Simulation summary

| formula | symmetry | functional | formation enthalpy [eV/atom] |
|---|---|---|---|
| orthorhombic BaSrAl8 | Cmmm | SevenNet-0 (machine-learned potential) | -0.25 |